First-principles data

HLE17 run on InCaBr3 (1 1 0) (No. 63), 8.0 Å film finished: EA = 3.4 eV
HSE run on CoLaN3 (1 0 0) (No. 2), 16.2 Å film finished: EA = 1.9 eV
r²SCAN run on uranium oxysulfide (1 0 0) (No. 129), 5.6 Å film (remark: doubtful: the cell isn't fully relaxed) finished: EA = 4.2 eV
r²SCAN run on strontium selenite (1 0 0) (No. 11), 8.4 Å film finished: EA = 1.1 eV
GGA-PBEsol run on silver antimony telluride (0 1 0) (No. 12), 4.3 Å film finished: EA = 3.6 eV
r²SCAN run on K2MnHgCl6 (P-1), (110) surface, 7.2 Å film (remark: not the ground state) finished: EA = 3.8 eV
HSE run on MnMg2I6 (No. 162), nanosheet, 1 layer finished: EA = 2.8 eV
MVS run on AlCrSe3 (No. 36), nanosheet, 1 layer finished: EA = 5.6 eV
HSE run on InZnGeAs3 (0 1 0) (No. 8), 6.1 Å film finished: EA = 4.6 eV
HSE run on NbLaNaKO5 (1 0 0) (No. 129), 8.6 Å film finished: EA = 1.0 eV
r2SCAN-L run on B-tantalum pentoxide (0 0 1), 10.7 Å film finished: EA = 5.3 eV; vs experimental value: Ta2O5 (phase not stated): electron affinity 3.3 eV
HSE12 run on Sr2RaF6 (1 0 0) (No. 139), 4.2 Å film finished: EA = 0.8 eV